Within DFT-r2SCAN, tetragonal CuHf2In (space group I4/mmm, tetragonal) is found to have a Hf 5d projected DOS at the Fermi level (states/eV per Hf atom) of 0.89, a Cu 3d projected DOS at the Fermi level (states/eV per Cu atom) of 0.078, an In 5s projected DOS at the Fermi level (states/eV per In atom) of 0.013 and an In 5p projected DOS at the Fermi level (states/eV per In atom) of 0.14.
orthorhombic AlC3Sc3 (space group Pmma, orthorhombic) was studied in DFT-r2SCAN, where its Sc 3d projected DOS at the Fermi level (states/eV per Sc atom) equals 0.37, its Al 3p projected DOS at the Fermi level (states/eV per Al atom) equals 0.23 and its C 2p projected DOS at the Fermi level (states/eV per C atom) equals 0.13.
Within DFT-r2SCAN, tetragonal Ca2MgPt4Sn3 (space group P-4m2, tetragonal) is found to have a Ca 3d projected DOS at the Fermi level (states/eV per Ca atom) of 0.39, a Pt 5d projected DOS at the Fermi level (states/eV per Pt atom) of 0.35, a Sn 5s projected DOS at the Fermi level (states/eV per Sn atom) of 0.051 and a Sn 5p projected DOS at the Fermi level (states/eV per Sn atom) of 0.60.
Within DFT-r2SCAN, orthorhombic CaZn3 (space group Cmcm, orthorhombic) is found to have a Ca 3d projected DOS at the Fermi level (states/eV per Ca atom) of 0.63 and a Zn 3d projected DOS at the Fermi level (states/eV per Zn atom) of 0.006.
Within DFT-r2SCAN, trigonal Al8Ca3Sc (space group P3m1, trigonal) is found to have a Ca 3d projected DOS at the Fermi level (states/eV per Ca atom) of 0.44, a Sc 3d projected DOS at the Fermi level (states/eV per Sc atom) of 1.07 and an Al 3p projected DOS at the Fermi level (states/eV per Al atom) of 0.31.
orthorhombic tricopper germanide (space group Imm2, orthorhombic) was studied in DFT-r2SCAN, where its Cu 3d projected DOS at the Fermi level (states/eV per Cu atom) equals 0.085, its Ge 4s projected DOS at the Fermi level (states/eV per Ge atom) equals 0.085 and its Ge 4p projected DOS at the Fermi level (states/eV per Ge atom) equals 0.30.
hexagonal YPdAl (space group P-62m) was studied in DFT-r2SCAN, where its Y 4d projected DOS at the Fermi level (states/eV per Y atom) equals 0.84, its Pd 4d projected DOS at the Fermi level (states/eV per Pd atom) equals 0.20 and its Al 3p projected DOS at the Fermi level (states/eV per Al atom) equals 0.68.
rhombohedral CHf2 (space group R-3m, rhombohedral) was studied in DFT-r2SCAN, where its Hf 5d projected DOS at the Fermi level (states/eV per Hf atom) equals 0.83 and its C 2p projected DOS at the Fermi level (states/eV per C atom) equals 0.087.
MgRh2P2 (space group I4/mmm) was studied in DFT-r2SCAN, where its Rh 4d projected DOS at the Fermi level (states/eV per Rh atom) equals 0.37 and its P 3p projected DOS at the Fermi level (states/eV per P atom) equals 0.17.
Within DFT-r2SCAN, Y2SnGe2 (space group P4/mbm) is found to have an Y 4d projected DOS at the Fermi level (states/eV per Y atom) of 0.49, a Sn 5s projected DOS at the Fermi level (states/eV per Sn atom) of 0.064, a Sn 5p projected DOS at the Fermi level (states/eV per Sn atom) of 0.32, a Ge 4s projected DOS at the Fermi level (states/eV per Ge atom) of 0.050 and a Ge 4p projected DOS at the Fermi level (states/eV per Ge atom) of 0.17.
orthorhombic AgIrO4Pd (space group Imma, orthorhombic) was studied in DFT-r2SCAN, where its Ag 4d projected DOS at the Fermi level (states/eV per Ag atom) equals 0.17, its Pd 4d projected DOS at the Fermi level (states/eV per Pd atom) equals 0.54, its Ir 5d projected DOS at the Fermi level (states/eV per Ir atom) equals 0.91 and its O 2p projected DOS at the Fermi level (states/eV per O atom) equals 0.24.
Within DFT-r2SCAN, Zr4NiAu (space group P4/mcc) is found to have a Zr 4d projected DOS at the Fermi level (states/eV per Zr atom) of 1.02, a Ni 3d projected DOS at the Fermi level (states/eV per Ni atom) of 0.33 and an Au 5d projected DOS at the Fermi level (states/eV per Au atom) of 0.087.
Within DFT-r2SCAN, triclinic Au4MgPd7 (space group P-1, triclinic) is found to have a Pd 4d projected DOS at the Fermi level (states/eV per Pd atom) of 0.63 and an Au 5d projected DOS at the Fermi level (states/eV per Au atom) of 0.14.
cubic CuTiZn2 (space group F-43m, cubic) was studied in DFT-r2SCAN, where its Ti 3d projected DOS at the Fermi level (states/eV per Ti atom) equals 1.23, its Cu 3d projected DOS at the Fermi level (states/eV per Cu atom) equals 0.12 and its Zn 3d projected DOS at the Fermi level (states/eV per Zn atom) equals 0.012.
Within DFT-r2SCAN, tetragonal Hf2Pd9Sb (space group P4/mmm, tetragonal) is found to have a Hf 5d projected DOS at the Fermi level (states/eV per Hf atom) of 0.21, a Pd 4d projected DOS at the Fermi level (states/eV per Pd atom) of 0.16, a Sb 5s projected DOS at the Fermi level (states/eV per Sb atom) of 0.021 and a Sb 5p projected DOS at the Fermi level (states/eV per Sb atom) of 1.00.
Sc3CoRh2 (space group P4/mmm) was studied in DFT-r2SCAN, where its Sc 3d projected DOS at the Fermi level (states/eV per Sc atom) equals 0.24, its Co 3d projected DOS at the Fermi level (states/eV per Co atom) equals 0.18 and its Rh 4d projected DOS at the Fermi level (states/eV per Rh atom) equals 0.19.